Ru3OsAl8 (Immm); DFT (PBEsol); formation energy -0.64 eV per atom